DFT results

tetragonal Zr5Te4 (I4/m) was studied in PBEsol, where its bulk resistivity at room temperature equals 67.7 μΩ-cm.
Within Boltzmann equation in r²SCAN, cubic Mg3CdS4 (P-43m) is found to have a κL,max/κL,min at 300 K (r2SCAN, BTE) of 1.00, a minimum principal component of κph(300 K) from the BTE at the r²SCAN level of 12.69 W/m-K, a mean fractional phonon linewidth ⟨Γ/ω⟩ at T = 300 K from r²SCAN of 0.9 % and an average κL at 300 K (BTE, r2SCAN) of 12.69 W/m-K.
Within PBEsol, tetragonal Ti2NbSb (P4/mmm) is found to have a volume per atom of 17.6 A^3/atom.
orthorhombic SrAg4Ge2 (Cmmm) was studied in r2SCAN, where its smallest principal value of the phonon-limited resistivity tensor at 300 K equals 11.52 μΩ-cm.